r²SCAN+U gives CsHg2UI6 (R-3, no. 148) a calculated electronic band gap of 1.1 eV.
GW (G0W0 from r²SCAN) gives SrS3 (P-421m) a calculated electronic band gap of 3.2 eV.
hybrid DFT (HSE06) predicts that LaMn4Am3O12 (Pm, no. 6) has a calculated electronic band gap of 1.6 eV.
hybrid DFT (HSE06) gives RbGaThBr6 (P-31c, no. 163) a calculated electronic band gap of 4.5 eV.